Calculations on interstitial Mn in diamond-cubic Ge (Fd-3m) (at the measured lattice, charge +1, spin 2, about C3v symmetry, nucleus: Ge with 4 Ge at 2.44 to 2.45 Å, 6.32 Å from the atom with the most spin, mean of 6 alike) with r²SCAN on HSE06 geometries (remark: the isotropic part lacks core polarization) yield an a_iso(⁷³Ge) of 1.90 MHz and a ⁷³Ge dipolar hyperfine constant T (A∥ = a_iso + 2T) of -0.05 MHz.
With r²SCAN on HSE06 geometries, we obtain for Ge-site Mg (Mg(Ge)) in α-quartz germanium dioxide (charge +2, spin 2, about C1 symmetry, nucleus: Ge with 4 O at 1.74 to 1.80 Å, 1.8 Å from the atom with the most spin) (remark: a lower, rearranged state exists; the ground state is unsure; the isotropic part lacks core polarization) an a_iso(⁷³Ge) of 6.57 MHz and a ⁷³Ge dipolar hyperfine constant T (A∥ = a_iso + 2T) of 0.05 MHz.
Calculations on Zn at an interstitial site (Zn(i)) in zinc-blende Si0.5Ge0.5 (an ordered alloy, charge +1, spin 1/2, about Td symmetry, nucleus: Ge with 4 Si at 2.40 to 2.41 Å, 4.9 Å from the atom with the most spin, mean of 4 alike) with DD-PBE0 on HSE06 geometries (remark: the isotropic part lacks core polarization) yield an a_iso(⁷³Ge) of -27.1 MHz and a ⁷³Ge dipolar hyperfine constant T (A∥ = a_iso + 2T) of -1.91 MHz.